With r²SCAN+rVV10, we obtain for tetragonal mercury telluride HgTe (P42/mnm) ((001) in-plane biaxial strain of +1.5%) an energy difference ΔE with respect to the unstrained lattice of 2.423 meV/atom and an average in-plane stress (tensile positive) of 0.710 GPa.
With HSE, we obtain for trigonal chromium nitride Cr6N (P-31m) a calculated electronic band gap of 0.00 eV.